Simulation summary

InGa$_{2}$AlSb$_{4}$ [R3m]; vdW-DF3-opt1; E$_{f}$ -0.12 eV per atom
CsKSb$_{2}$O$_{4}$ [C2]; AM05 (remark: doubtful: it relaxed to a cell whose proportions differ from the given one's by over 8%); directionally averaged hole effective mass (harmonic mean) 3.201 m0; highest Γ-point phonon frequency of the simulation cell 573.6 cm-1
Sr4Te3 [R-3m], at 1.5 GPa; DFT (r2SCAN); (V − V$_{0}$)/V$_{0}$ -4.904 %
Ti$_{4}$C$_{3}$ [R3m]; hybrid DFT (HSE06); theoretical band gap 0.00 eV
NaBeP [P63/mmc]; DFT (PBEsol); E$_{f}$ -0.45 eV per atom
Sr2Ni3 [Immm]; hybrid DFT (HSE06); electronic density of states near the Fermi level (within about 0.2 eV) 0.427 states/eV per atom
GaB$_{4}$P$_{4}$Sb [Imm2]; DFT (PBEsol); K$_{0}$ 132 GPa
SnGe$_{4}$Pb$_{7}$ [P3m1]; HISS; electronic density of states near the Fermi level (within about 0.4 eV) 0.451 states/eV per atom
HfS$_{2}$ [R$\bar{3}$m]; r²SCAN+rVV10; theoretical band gap 1.26 eV; vs experimental value: HfS2 (P-3m1): band gap = 1.9 eV
Mg$_{3}$VO$_{4}$ [P2/c]; DFT (PBEsol); lowest q = 0 optical phonon frequency ν$_{opt}$ (minus sign if imaginary) 126.3 cm-1
Ti$_{2}$Co$_{3}$Al [P4/mmm]; PET-OMat-S (machine-learned potential); E$_{f}$ -0.49 eV per atom
Mg4PdAg2 [R-3m]; SevenNet-0 (machine-learned potential); lowest q = 0 optical phonon frequency ν$_{opt}$ (minus sign if imaginary) 54.58 cm-1
ZrGeO$_{4}$ [I4$_{1}$/amd], (001) plane strained biaxially by +1%; DFT (PBEsol); lowest q = 0 optical phonon frequency ν$_{opt}$ (minus sign if imaginary) 112.9 cm-1; κ$_{l}$,avg (300 K) 13.33 W/(m K); 300 K lattice thermal conductivity (LTC) transverse to the c axis 12.08 W/(m K); c-axis component of the lattice thermal conductivity tensor at 300 K 15.82 W/(m K); average lattice thermal conductivity of the isotopically pure crystal at 300 K 13.54 W/(m K)
YZnBC [P4/nmm]; DFT (r2SCAN); electronic density of states near the Fermi level (within about 0.2 eV) 0.296 states/eV per atom
PtNi$_{4}$ [I4/m], -4.5% uniaxial strain parallel to [110]; PBEsol+SOC; electronic density of states near the Fermi level (within about 0.2 eV) 1.563 states/eV per atom; maximum site-projected spin moment 0.632 μ_B; magnitude of the largest atomic orbital magnetic moment 0.103 μ_B
Heusler ZrCu$_{2}$In, P = 8 GPa; DFT (PBEsol) (remark: without LO-TO splitting); highest phonon wavenumber at q = 0 (without LO–TO splitting) 214 cm-1
MgLu$_{2}$RhO$_{6}$ [R$\bar{3}$]; DFT (PBEsol); aggregate shear-wave velocity V$_{S}$ 2.647 km s⁻¹; θ$_{D}$ from the mean sound velocity 390.6 K
LaRuP [P6$_{3}$/mmc]; PBEsol+DMFT; theoretical band gap 0.00 eV
CaRhO6Cl [P312]; DFT (r2SCAN); mean atomic volume 11.6 Å³/atom
CaIrSn [P4/nmm], (001) plane strained biaxially by +1.5%; DFT (PBEsol) (remark: without LO-TO splitting); highest phonon wavenumber at q = 0 (without LO–TO splitting) 207 cm-1
Pb2Ge3 [C2/m], on the lattice of Sn2Ge3; hybrid DFT (HSE06); theoretical band gap 0.00 eV
MgGdCu$_{2}$ [Fm$\bar{3}$m]; DFT (PBEsol); lowest q = 0 optical phonon frequency ν$_{opt}$ (minus sign if imaginary) 77.93 cm-1
VWN2 [Pmm2]; DFT-LDA; E$_{f}$ -1.13 eV per atom
ordered MgTe$_{0.25}$S$_{0.75}$ [P$\bar{4}$3m]; PET-MAD-S 1.6 (machine-learned potential); aggregate shear-wave velocity V$_{S}$ 2.726 km s⁻¹; θ$_{D}$ from the mean sound velocity 310.6 K
CuRb2KO2 [I4/mmm]; SOGGA (remark: doubtful); directionally averaged hole effective mass (harmonic mean) 2.663 m0
Ag$_{2}$InSnSb$_{2}$ [R3m], -1.5% uniaxial strain parallel to [0001]; HSEsol; theoretical band gap 0.00 eV
InPdCu$_{2}$Sn$_{8}$ [I4/mmm]; MACE-MPA-0 (machine-learned potential); elastic stiffness coefficient c$_{44}$ 4.68 GPa; ν$_{H}$ 0.435; polycrystalline longitudinal sound velocity 3.113 km s⁻¹; aggregate shear-wave velocity V$_{S}$ 1.057 km s⁻¹; θ$_{D}$ from the mean sound velocity 121.9 K
Sr4ZnAu [P4/mmm]; DFT (PBEsol); K$_{0}$ 22 GPa
CsZnSb [R3m]; DFT (r2SCAN); E$_{f}$ -0.45 eV per atom
CsZnBiF6 [P312]; DFT (PBEsol); mean atomic volume 20.8 Å³/atom
AgAuBr2Cl2 [P-1], -4.5% biaxial strain in the (001) plane, other dimensions held; DFT-LDA; theoretical band gap 0.15 eV
MoPd [Pmma]; DFT (r2SCAN); density ρ 11.22 g/cm³; mean nearest-neighbour distance 2.719 Å; unit cell dimension a 4.454 Å; b 2.719 Å; lattice parameter c 4.945 Å; mean distance between the palladium site and the 12 closest atoms 2.769 Å